First-principles data

We ran r2SCAN+U on CrSnO4 [C2/m] and found that its formation energy is -1.94 eV/atom.
When NaPd4P2 [P4_2/mnm] is calculated with r2SCAN+rVV10, the formation energy is -0.53 eV/atom.
When Li2PbCl6 [P-31c] is calculated with r2SCAN+rVV10, the energy required to liberate one Cl2 molecule is 0.04 eV per molecule and the weight fraction released as Cl2 in the first step is 16.3 %.
When PaScC2 [I4_1/amd] is calculated with r2SCAN meta-GGA, the shear modulus is 87.7 GPa and the Young's modulus (Y) is 223 GPa.